* Pd$_{8}$Pb$_{3}$Si (space group #187), in the unit cell of Pd$_{8}$Ge$_{3}$Si: DFT-PBEsol electronic DOS in a window of about ±0.4 eV centered on the Fermi energy 0.360 states/eV per atom
* Hf$_{4}$C$_{3}$N (space group #221): WC electronic DOS in a window of about ±0.2 eV centered on the Fermi energy 0.181 states/eV per atom
* ScB$_{3}$N$_{4}$ (space group #25), in the unit cell of AlB$_{3}$N$_{4}$: PBE+D3(BJ) electronic DOS in a window of about ±0.2 eV centered on the Fermi energy 0.210 states/eV per atom
* Sr$_{3}$Si$_{2}$Sb$_{4}$ (space group #15): DFT-r2SCAN (remark: doubtful) CBM effective mass 0.49 m_0
* Au$_{2}$CuSn (space group #12), P = 0.5 GPa: DFT-PBE electronic DOS in a window of about ±0.2 eV centered on the Fermi energy 0.260 states/eV per atom, average Fermi velocity 9.344 10⁵ m/s
* ordered Zr$_{0.5}$Ti$_{1.5}$Te$_{2}$P, sheet: DFT-PBEsol lattice constant a 3.635 Å, unit-cell parameter b 6.303 Å, ⟨d$_{NN}$⟩ 2.595 Å, vertical distance between the top and bottom atoms 6.415 Å, minimum first-shell coordination distance d$_{min}$ of Ti 2.439 Å, longest center-to-vertex distance in the Ti coordination polyhedron 2.809 Å
* CdZn$_{2}$O$_{3}$ (space group #119): DFT-PBE lattice constant a 3.372 Å, c-axis lattice parameter 14.56 Å, calculated density 5.839 g/cm3, ⟨d$_{NN}$⟩ 2.047 Å
* HfSSe (space group #11): PBE+D3(BJ) theoretical bandgap 0.5 eV
* ordered In$_{0.5}$Ga$_{0.5}$P$_{0.5}$Sb$_{0.5}$ (space group #25), -1.2% biaxial strain parallel to (100): DFT-r2SCAN theoretical smallest valence-to-conduction band gap at the same k-point 0.170 eV
* wurtzite Si$_{0.5}$Ge$_{0.5}$ (space group #186), -0.8% biaxial strain parallel to (0001): DFT-PBEsol out-of-plane strain normal to (0001) 0.247 %
* B20 RhSi (space group P213): DFT-PBE (remark: without LO-TO splitting) ω$_{max}$(Γ) 347 cm⁻¹
* KTlI$_{2}$ (space group #123): GW (G₀W₀@PBE) theoretical smallest valence-to-conduction band gap at the same k-point 4.209 eV